Calculated properties

Crystal; System; Theory; Net spin on all the C atoms [electrons]; Net spin on all the Rh atoms [electrons]; Net spin on all the Si atoms [electrons]
4H-SiC; point defect Rh_Si, 4H polytype, charge -2, spin 3/2, on the hexagonal site of Si, about C3v symmetry; r2SCAN on HSE06 geometries; 1.15; 1.35; 0.50